DFT results

Boltzmann equation in r2SCAN predicts that Mn7(PO4)6 [P-1] has a proportion of κL due to wave-like phonon tunnelling at 300 K (Boltzmann equation, r2SCAN) of 51.74 % and an average phonon broadening relative to mode frequency at 300 K from the BTE with the r2SCAN functional of 5.18 %.
HSE06 gives K3OI [Pm-3m] a calculated bandgap of 2.30 eV.
r²SCAN predicts that Pr3Pd2Ge3 [Cmcm] (remark: 4f moments left out) has a magnetic moment per atom of 0.00 μB per atom.
r2SCAN+U predicts that Mg2V3O8 [C2/m] has a mass density of 4.01 g/cm³ and an energy relative to competing phases of 51 meV/atom.